We ran r2SCAN on r2SCAN+rVV10 geometries on a C atom (in C12H33N4Zr; bonded to 3 H and C; C-C 1.51 Å) of reacted Zr(NEtMe)4 (turned into C12H33N4Zr (with H from the slab, on O)) on α-SiO$_2$(0001) (quartz) with 9.7 geminal Si–OH groups per nm² (surface coverage 0.70 nm⁻²) (remark: other products may be lower) and found that its initial-state Bader charge of C (no core hole) is 0.03 e, its Bader charge on C in the core-hole state, including the charge of the hole is -1.11 e and its increase in the adsorbate's Bader electron population with the core hole (an overestimate of the charge transfer) is 0.06. We ran HSE06 on r2SCAN geometries on a Ga atom (neighbours O at 1.86, 1.86, 1.89 and 1.99 Å; nearest metal Ga at 3.05 Å; 3.23 Å from the defect) at an O vacancy (charge +1; the missing O was bonded to 3 Ga; nearest metals Ga at 1.6 Å, Ga at 1.9 Å, Ga at 2.1 Å, Zn at 3.2 Å and Ga at 3.2 Å) in amorphous Ga-Zn oxide (Ga:Zn = 2:1) (remark: not checked against measurements; a learned potential made the glass; this method's Ga and In couplings were 30 to 70% too small in two measured radicals; the isotropic part lacks core polarization; this form is never the stable one in HSE06) and found that its isotropic average Tr(A)/3 of the ⁶⁹Ga hyperfine tensor is 56.5 MHz, its smallest-magnitude principal component of the ⁶⁹Ga HFC tensor is 53.5 MHz, its principal ⁶⁹Ga hyperfine coupling constant of intermediate magnitude is 54.1 MHz and its ⁶⁹Ga hyperfine tensor eigenvalue of greatest magnitude is 61.9 MHz. When interstitial Zn (Zn$_\text{i}$) diffusion in HZO (space group Pc) (an ordered alloy, path: the lowest for long-range travel along one line, charge +2) is calculated with r²SCAN (remark: a rival form or path lies close; not checked against measurements), the ΔV$_m$ (> 0 if the migration barrier rises under compression) is 1.2 Å3, the rate of change of the diffusion barrier with equibiaxial tensile strain in the (001) plane is -39 meV/% and the strain derivative of the migration barrier for uniaxial stress along [100] (tensile strain positive) is -39 meV/%. We ran r2SCAN-D4//ωB97X-D3(BJ) on gas-phase SiHClBr fragmenting into SiHBr and atomic chlorine (remark: not checked against measurements) and found that its dissociation energy at 0 K is 3.65 eV.